Calculated properties

Crystal, System, Theory, Remark, Result
baddeleyite-type HfO2, "Nb-for-Hf substitution next to a Sc-for-Hf substitution, charge +1, spin 1/2, about C1 symmetry, nucleus: Hf with 7 O at 2.03 to 2.23 Å, 2.15 Å from the atom with the most spin", DD-PBE0 on HSE06 geometries, -, Voronoi atomic spin population ρ -0.012 electrons
one oxygen atom introduced into the amorphous MoN structure, "mean over supercells, 50 % occupancy of the lowest-energy site vs. ideal triplet O2 gas", RPBE on rescaled r²SCAN geometries, "not checked against measurements; a most stable site has a host atom moved to another place, and a lower one may have been missed; a learned potential made the glass", common logarithm of the gas pressure p (bar) at 25 °C -71.1; common logarithm of the gas pressure p (bar) at 100 °C -54.9
bixbyite In2O3, "As-for-O substitution, defect charge +1, As relaxes away from the ideal site", PBEsol (partly with r²SCAN force constants) + T-matrix, not checked against measurements; the defect's scattering is probably a little low; a charged defect's resonance can depend on the cell's size, lowest phonon resonance frequency (sharp or broad resonance) in the scattering phase shifts 2.0 THz
Si–O bond scission by water in the low-k SiOCH cluster model Si(CH3)(OH)2–OSiH3 under aqueous conditions, "1 further explicit water, in pure water, direct path with no adduct", ωB97M-V/SMD//B3LYP-D4, this method missed its lab check; the change with temperature is unreliable, "free energy of activation ΔG_act (80 °C, max. rise from reactants or any prior minimum) 137.8 kJ/mol; log10 of the pseudo-first-order Eyring rate constant per bond in s⁻¹ at 80 °C in pure water -7.5; free energy of activation ΔG_act (160 °C, max. rise from reactants or any prior minimum) 151.2 kJ/mol; log10 of the pseudo-first-order Eyring rate constant per bond in s⁻¹ at 160 °C in pure water -5.3"